## Pt5Ag in P4/mmm
DFT-PBEsol results
remark: without LO-TO splitting
highest optical phonon frequency at Γ: 193 1/cm